Computed values

Calculations on a Sr₂ZnAsP(100) slab (Cmc2₁) (Sr₂ZnAsP termination above Sr₂ZnAsP) with r2SCAN+rVV10 yield an E_CBM − ESS (lowest unoccupied surface state) of 0.10 eV and a direction-averaged surface stress (tensile positive) of 0.0 N/m.
With r2SCAN+U, we obtain for the (001) surface of Mg2NiTa2O8 (C2/c) (ending in O over 2 O) an E_CBM − ESS (lowest unoccupied surface state) of 0.60 eV and a direction-averaged surface stress (tensile positive) of 2.5 N/m.
Calculations on a MoSbOF₉(101̄) slab (P2₁/c) (O termination above F, F (out of SbF₂), Mo, 2 F, F, F, F, F, O, SbF (out of SbF₂), F, SbF₂ and Mo) with r2SCAN+rVV10 yield an E_CBM − ESS (lowest unoccupied surface state) of 0.49 eV and a direction-averaged surface stress (tensile positive) of 0.0 N/m.
Calculations on a Sr₄(CN₂)N₂(001) slab (Pnma) (Sr termination above Sr and N) with DFT (r2SCAN) yield an E_CBM − ESS (lowest unoccupied surface state) of 1.37 eV and a direction-averaged surface stress (tensile positive) of 0.7 N/m.
Calculations on the (011̄) facet of copper tungstate (CuWO₄) (P1̄) (O termination above Cu) with DFT (r2SCAN) yield an E_CBM − ESS (lowest unoccupied surface state) of 0.75 eV and a direction-averaged surface stress (tensile positive) of 0.7 N/m.
With r2SCAN+rVV10, we obtain for a VS₃(103̄) slab (P2₁/m) (S (out of VS) termination above S, S, V (out of VS) and VS) an E_CBM − ESS (lowest unoccupied surface state) of 0.35 eV and a direction-averaged surface stress (tensile positive) of 0.2 N/m.
Calculations on the (100) surface of AgSnO(PO4) (C2/c) (ending in O over O and AgSnOP) with DFT (r2SCAN) yield an E_CBM − ESS (lowest unoccupied surface state) of 0.42 eV and a direction-averaged surface stress (tensile positive) of 2.1 N/m.
With r2SCAN+U, we obtain for the (110) surface of Co2FeO4 (Imma) (ending in half a plane of Co over CoFeO4) an E_CBM − ESS (lowest unoccupied surface state) of 0.12 eV and a direction-averaged surface stress (tensile positive) of 1.3 N/m.
With DFT (r2SCAN), we obtain for the (010) facet of zinc selenite (ZnSeO₃) (Pbca) (O termination above Se) an E_CBM − ESS (lowest unoccupied surface state) of 0.29 eV and a direction-averaged surface stress (tensile positive) of 1.4 N/m.
Calculations on a SrTe₃O₈(211) slab (P4₂/m) (a half-occupied layer of O termination above Te (out of TeO), O (out of TeO), a half-occupied layer of O and SrO) with DFT (r2SCAN) yield an E_CBM − ESS (lowest unoccupied surface state) of 0.19 eV and a direction-averaged surface stress (tensile positive) of 0.2 N/m.
Calculations on a TiSnO₃(111) slab (P2₁/m) (Sn (out of SnO) termination above O, O, O (out of SnO) and Ti) with r2SCAN+rVV10 yield an E_CBM − ESS (lowest unoccupied surface state) of 0.11 eV and a direction-averaged surface stress (tensile positive) of 0.0 N/m.
With r2SCAN+rVV10, we obtain for a Sr₄Bi₂O(103) slab (I4/mmm) (a half-occupied layer of Sr termination above Bi) an E_CBM − ESS (lowest unoccupied surface state) of 0.59 eV and a direction-averaged surface stress (tensile positive) of -0.2 N/m.
Calculations on a SrMn(CO₃)₂(0001) slab (R3̄) (a half-occupied layer of Mn termination above CO₃) with r2SCAN+U yield an E_CBM − ESS (lowest unoccupied surface state) of 1.64 eV and a direction-averaged surface stress (tensile positive) of -0.3 N/m.
With DFT (r2SCAN), we obtain for a LiSrP(0001) slab (P6₃/mmc) (a half-occupied layer of Sr termination above LiP) (remark: The ionisation energy lies outside the usual range, so it may be wrong) an E_CBM − ESS (lowest unoccupied surface state) of 1.26 eV and a direction-averaged surface stress (tensile positive) of -0.3 N/m.
With r2SCAN+U, we obtain for a Cs₂Cr(SO₄)₂·6H₂O(102̄) slab (P2₁/c) (2 H termination above O) an E_CBM − ESS (lowest unoccupied surface state) of 0.34 eV and a direction-averaged surface stress (tensile positive) of 0.4 N/m.
With DFT (r2SCAN), we obtain for the (100) surface of Pd2P2O7 (C2/c) (ending in half a plane of Pd over O) an E_CBM − ESS (lowest unoccupied surface state) of 0.28 eV and a direction-averaged surface stress (tensile positive) of -1.2 N/m.
With DFT (r2SCAN), we obtain for a Ca₂PO₃N(001) slab (Pnma) (Ca termination above 2 O) an E_CBM − ESS (lowest unoccupied surface state) of 1.59 eV and a direction-averaged surface stress (tensile positive) of 0.6 N/m.
With DFT (r2SCAN), we obtain for a hexagonal gallium phosphide(213̄0) slab (GaP termination above GaP) an E_CBM − ESS (lowest unoccupied surface state) of 0.15 eV and a direction-averaged surface stress (tensile positive) of 0.4 N/m.
With DFT (r2SCAN), we obtain for the (011) surface of BaCu2Ge2O7 (Pnma) (ending in half a plane of O over half a plane of O and Ge) an E_CBM − ESS (lowest unoccupied surface state) of 0.64 eV and a direction-averaged surface stress (tensile positive) of 0.4 N/m.
With r2SCAN+U, we obtain for the (100) surface of MgMo2O5 (Cmcm) (ending in MgMo2O5 over MgMo2O5) an E_CBM − ESS (lowest unoccupied surface state) of 0.30 eV and a direction-averaged surface stress (tensile positive) of 1.6 N/m.
Calculations on a CuNbF₆(111) slab (Fm3̄m) (a half-occupied layer of Cu termination above 3 F) with DFT (r2SCAN) yield an E_CBM − ESS (lowest unoccupied surface state) of 0.16 eV and a direction-averaged surface stress (tensile positive) of 0.1 N/m.
Calculations on a MnHfO₃(0001) slab (R3̄) (Mn termination above 3 O) with r2SCAN+U yield an E_CBM − ESS (lowest unoccupied surface state) of 0.52 eV and a direction-averaged surface stress (tensile positive) of -1.9 N/m.
With DFT (r2SCAN), we obtain for the (101̄) facet of copper selenate (CuSeO₄) (P2₁/m) (a half-occupied layer of Cu termination above O) an E_CBM − ESS (lowest unoccupied surface state) of 0.14 eV and a direction-averaged surface stress (tensile positive) of -0.4 N/m.
With r2SCAN+U, we obtain for a MgFeSi₂O₆(001) slab (C2/c) (O termination above O, O and Si) an E_CBM − ESS (lowest unoccupied surface state) of 0.59 eV and a direction-averaged surface stress (tensile positive) of 2.7 N/m.